DFT results

With r2SCAN, we obtain for trigonal Ti5Al4MgN10 in P3m1 an average volume per atom of 10.1 A^3/atom.
Calculations on cubic BiAgBa2 in Fm-3m with HSE06 yield a calculated Eg^dir of 0.76 eV.
Calculations on Li17Mg5Pd7Ge7Te4 in R3m with r2SCAN+rVV10 yield a width of the spectral range with hyperbolic behavior of 0.00 eV, a chroma C* of 18, a L* of 48, a red–green coordinate a* of 4, a b* value of -18 and a lowest of the three principal plasma energies of 0.15 eV.
Calculations on cubic Nb2Hg2O7 in Fd-3m with r2SCAN yield a net spin moment of 0.00 Bohr magnetons per atom.
With r2SCAN+U, we obtain for monoclinic VAgO3 in Pm a high-frequency relative permittivity of 5.65, a wavenumber of the softest optical phonon of 59 cm-1, a max. Gamma-point phonon frequency (incl. LO/TO splitting) of 922 cm-1, a maximum refractive index n over all polarization directions of 2.45 and a largest principal Born effective charge of V of 6.40 e.
With r2SCAN, we obtain for SiS2 in I213 a modulus of elasticity in shear of 12 GPa and an elastic modulus of 28 GPa.
Calculations on tetragonal SnZnTeO6 in P42nm with r2SCAN yield an E_form of -1.48 eV atom⁻¹.
With HSEsol, we obtain for tetragonal Ge2Si in P43212 a calculated Eg^dir of 1.48 eV, a calculated band gap with SOC of 1.38 eV, a calculated density of 4.97 g/cc and an energy relative to competing phases of 161 meV per atom.